Computed values

| compound | system | theory | remark | result |
|---|---|---|---|---|
| amorphous indium zinc oxide with an atomic In:Zn ratio of 1:1 | Zn atom (bonded to 4 O; to 5 O without the defect; 2.54 Å from the defect) at an O vacancy (charge +2; the missing O was bonded to 2 In and 2 Zn; nearest metals Zn at 2.1 Å, In at 2.3 Å, Zn at 2.5 Å, In at 3.0 Å and In at 3.6 Å) | r2SCAN | such values missed their lab check; a learned potential made the glass; includes a lasting rearrangement of the glass | ⁶⁷Zn quadrupolar coupling constant C_Q 18.6 MHz; electric field gradient asymmetry parameter 0.63 |
| an O vacancy near the interface of HfO2/SiO2 on Si(110) | 0.4 Å into the amorphous SiO2 from interface 3, the second interface of SiO2 with HfO2, total charge 0, reaction: Si-Si + H2 → Si-H + H-Si | r2SCAN+rVV10 | one path at one site in one model; the reactants have a lower arrangement; not checked against measurements | initial-state energy relative to the isolated neutral site and gas-phase H₂ 0.18 eV |